Q: What does N12 give for a neutral V_Ga center (4-fold site) in tetragonal SrPtNiGa2 in P4/nmm, No. 129 (calculated in a cell of 30 atoms)?
A: The D(E) averaged from about 0.4 eV below to about 0.4 eV above EF is 0.506 states/eV per atom.

Task: estimate the DFT (PBEsol) result for NbMoW4CN5 in Pm.
Answer: D(E) averaged from about 0.4 eV below to about 0.4 eV above EF 0.425 states/eV per atom and ΔH_mix relative to NbW5CN5 (Pm) and NbMo5CN5 (Pm) -11.48 meV atom⁻¹